Calculated properties

Ca2MnS3 (#164), on the lattice of Ca2MgS3 / DFT (PBEsol) / electron effective mass 0.51 m_e
ω-Ti, +1.2% shear strain between [11-20] and [1-100] / hybrid DFT (HSE06) / theoretical band gap 0.00 eV [experimental value: unstrained Ti (hexagonal): band gap = 0 eV (a metal, no gap)]
Br5N2P (#1) / DFT (LDA) (remark: doubtful) / hole mass (harmonic mean over directions) 1.976 m_e
K2NbO6Ta (#44) / mBEEF (remark: doubtful) / hole mass (harmonic mean over directions) 1.568 m_e
GeIr2Si3Ti4 (#8) / HSE12+SOC / theoretical band gap 0.00 eV
AlGa3Se3Te (#156) / rev-vdW-DF2 / electron effective mass 0.11 m_e
Cu6PtRh (#187) / DFT (LDA) / density of states within about 0.2 eV of the Fermi level 0.600 states/eV per atom
InPb2 (#139) / hybrid DFT (HSE06) / bulk modulus 42 GPa
FeSi2 (#64), +3% biaxial strain in the (100) plane, other dimensions held / hybrid DFT (HSE06) / mean distance to the nearest neighbour 2.345 Å / shortest distance from Si to its first shell of neighbours 2.343 Å / longest distance from Si to its first shell of neighbours 2.653 Å
FeRhPtNi (Pmmm) / SevenNet-0 (machine-learned potential) / shear modulus (Hill average) 76.00 GPa / Young's modulus (Hill average) 196.4 GPa / Poisson's ratio (Hill average) 0.292 / longitudinal speed of sound in a polycrystal 4.455 km/s / transverse speed of sound in a polycrystal 2.413 km/s / elastic Debye temperature 339.9 K
CuGa2Rh4Zn (#123), P4/mmm order with 67% unlike pairs / PBEsol+DMFT / largest lasting moment of a d shell in the paramagnet 0.091 μB / largest instantaneous moment of a d shell 1.152 μB / mass enhancement of the quasiparticles 1.141
AsGa5N3P (#160) / PET-MAD-S 1.6 (machine-learned potential) / elastic constant C44 58.20 GPa / Poisson's ratio (Hill average) 0.277 / Vickers hardness (empirical estimate) 9.512 GPa / longitudinal speed of sound in a polycrystal 6.083 km/s / transverse speed of sound in a polycrystal 3.379 km/s / elastic Debye temperature 454.9 K